At the DD-r2SCAN level, a W_Hf center in HfO2 (hafnia) (Pca21) (total magnetic moment 1 μB for q = -3 and 0 μB for q = -4) shows an offset ΔQ of the potential energy curve minima for charge states -3 and -4 of 7.78 amu^½ Å and a largest atomic displacement between the -3 and -4 charge states of 0.48 Å.
According to HSE06, the (Ge_Si–V_C) defect complex in 4H-silicon carbide (at the hexagonal Si site and the quasi-cubic C site, total magnetic moment 0 μB (charge 0) and 1 μB (charge -1), metastable state of charge -1) has an offset ΔQ of the potential energy curve minima for charge states 0 and -1 of 1.87 amu^½ Å and a largest atomic displacement between the 0 and -1 charge states of 0.13 Å.